Simulation summary

| compound | symmetry | system | theory | remark | result | lab value |
|---|---|---|---|---|---|---|
| MgSnS2 (magnesium tin sulfide) | - | two-dimensional crystal | LDA | - | m_h* (harmonic average over directions) 1.268 mₑ | - |
| 10H-silicon carbide | #156 | [0001] axis strained by +2%, remaining dimensions unchanged | GFN1-xTB (tight binding) | - | m_h* (harmonic average over directions) 1.004 mₑ; strain energy 6.172 meV per atom; σ_uniaxial (tensile > 0) 8.617 GPa | unstrained SiC (alpha, wurtzite, P63mc): hole mass = 1 m_e (300 K) |
| Ga2AlPAs2 | #6 | +1% (001) biaxial strain | PBEsol | - | m_h* (harmonic average over directions) 0.155 mₑ; strain energy 2.325 meV per atom; mean in-plane stress σ_∥ (positive = tensile) 1.704 GPa | - |
| Rb2KAsF6 | #225 | strained +1.5% in shear between [001] and [110] | LDA | doubtful | m_h* (harmonic average over directions) 1.849 mₑ | - |
| SnCdSe2 (tin cadmium selenide) | - | two-dimensional crystal, uniaxial strain of +3% parallel to the shortest primitive vector, no Poisson relaxation | r2SCAN | - | m_h* (harmonic average over directions) 0.682 mₑ; strain energy 3.923 meV per atom; uniaxial stress (tension positive) 0.787 N/m | - |
| O3-sodium cobalt oxide | - | - | LDA | - | m_h* (harmonic average over directions) 4.189 mₑ | - |
| Pb2SnTi3O9 (lead tin titanium oxide) | #164 | - | PBE | - | m_h* (harmonic average over directions) 0.423 mₑ | - |
| Sn3SeO6 | P-1 | +1.6% biaxial strain in the (001) plane, other dimensions held | LDA | doubtful | m_h* (harmonic average over directions) 2.361 mₑ | - |
| PbCaZrTiO6 | #216 | - | r2SCAN | doubtful | m_h* (harmonic average over directions) 1.501 mₑ | - |
| ZrPtS2Se2 | - | two-dimensional crystal | PBE | - | m_h* (harmonic average over directions) 0.757 mₑ | - |
| half-Heusler LiZnAs | F-43m | - | r2SCAN+D3(BJ) | - | m_h* (harmonic average over directions) 0.172 mₑ; isotropic shear modulus μ (Hill approximation) 48.90 GPa; VRH Young's modulus 116.7 GPa; elastic modulus C11 119.0 GPa; elastic modulus C12 35.65 GPa | - |
| lithium iron(III) pyrophosphate | #4 | - | PBE | not the ground state; doubtful | m_h* (harmonic average over directions) 1.948 mₑ | - |